Simulation summary

r2SCAN predicts that CaNiGe (Pnma) has a volume of 19.8 Å³ per atom.
PBE predicts that LiPt2Al (Fm-3m) has a formation energy of -0.94 eV per atom.
r²SCAN+rVV10 predicts that AsNbS2 (R-3m) has a largest atomic moment of 0.37 μB, a magnetisation of 0.00 T, a size of the spin polarisation at Fermi level of 0.0 % and a lead of parallel spins over the best other order of -8 meV per magnetic atom.
PBE gives ReAl (P4/nmm) a formation energy of -0.30 eV per atom.
r2SCAN predicts that the (013) surface of Ru2Si (Pnma) has a surface energy of 2.30 J/m².
r2SCAN predicts that AuRhZn2 (Fm-3m) has a volume of 14.3 Å³ per atom.
r2SCAN predicts that F6Rb2Ti (P-3m1) has a volume of 16.0 Å³ per atom.
PBE predicts that the F–Si–Si(O)–H dimer under +1% strain has a strain and crowding energy of 1.16 eV per dimer and an ionisation energy of 5.61 eV.
PBEsol gives RbNaZrF6 (P3m1) a volume of 16.5 Å³ per atom.
r²SCANh predicts that BeSiAs2 (Pmc21) has a net magnetic moment of 0.00 μB per atom.
PBE gives ScSn2Sr2 (Cmmm) a volume of 33.0 Å³ per atom.
r2SCAN gives AlBaPd (I41md) a net magnetic moment of 0.00 μB per atom.
PBE predicts that Ir3Lu (Pm-3m) has a net magnetic moment of 0.00 μB per atom.
PBE predicts that CuSr (P63/mmc) has a density of 3.97 g/cm³, an energy above competing phases of -39 meV/atom, a cohesive energy of 2.68 eV/atom and a states at Fermi level of 0.54 per eV per atom.
r²SCAN+rVV10 predicts that Br4Cs2Mg (I4/mmm) has a density of 4.03 g/cm³, an energy above competing phases of 14 meV/atom and a cohesive energy of 3.27 eV/atom.
PBEsol predicts that HfO2: polar orthorhombic HfO2 with 1 H added, in charge state +1, structure bb4b69 has an energy from the start of -0.85 eV.
r2SCAN gives post-perovskite F3MgNa a net magnetic moment of 0.00 μB per atom.
a learned potential, on a structure that the potential relaxed and DFT didn't gives MgPb (R-3m) a volume by a learned potential, on a structure that it relaxed and DFT didn't of 26.34 Å³ per atom, a formation energy by a learned potential, on a structure that it relaxed and DFT didn't of 0.016 eV per atom and an energy above rivals by a learned potential, on a structure that it relaxed and DFT didn't of 141 meV per atom.
r²SCAN+rVV10 predicts that the (001) surface of BiN2Th2 (I4/mmm) has a work function of 5.13 eV.
PBEsol predicts that CaPtAl4Si2 (P-3m1) has a net magnetic moment of 0.00 μB per atom.
r2SCAN predicts that MgCN2 (P63/mmc) has a density of 2.47 g/cm³ and an energy above competing phases of -317 meV/atom.
PBE gives the (0001) surface of Au5RbSn4 (P-3m1) (terminated at a different atomic plane) a surface energy of 0.36 J/m².
a fit to the RPA's screening (on r²SCAN's bands) predicts that wurtzite ZnS (P63mc) has an inverse range of the screening of 1.29 Å⁻¹.
r2SCAN gives the (001) surface of CsYNi4As4 (P4/mmm) (no spin) a work function of 1.04 eV.